Calculations on a cubic LaAlO3(110)/rhombohedral Sb2Te3(0001) junction with r2SCAN+rVV10 with HSE06 band edges yield a valence band discontinuity ΔE_v (positive if higher in the film) of -2.73 eV and a conduction band discontinuity ΔE_c (positive if higher in the film) of 1.93 eV.
Calculations on an orthorhombic SiS2(010)/tetragonal BaTiO3(100) junction with r2SCAN+rVV10 with HSE06 band edges yield a valence band discontinuity ΔE_v (positive if higher in the film) of -0.516 eV and a conduction band discontinuity ΔE_c (positive if higher in the film) of 0.0762 eV.